DFT results

Ni2Rh5 (I4/mmm), under an applied pressure of 6 GPa by v2-sregTM => magnetic moment 0.2 μB/atom
AgAlCuMn (F-43m), +1% biaxial strain parallel to (001) by LDA => magnetic moment 0.9 μB/atom
MnNiSn4 (P4/mmm) by r2SCAN (remark: not the ground state) => magnetic moment 0.6 μB/atom
Au8Cu2Mn (C2/m), -1.5% biaxial strain parallel to (100) by HSE06 => magnetic moment 0.4 μB/atom
N4NbV2Zr (P4/mmm) by HSE06 => magnetic moment 0.5 μB/atom
Co3Ni7 (Amm2), uniaxially strained by -1% along [100] by r2SCAN => magnetic moment 1.0 μB/atom
Ca2FeRh3 (R-3m) by PBEsol (remark: not the ground state) => magnetic moment 0.0 μB/atom
FeNi4Pd3 (I4/mmm) by HSE06 => magnetic moment 0.9 μB/atom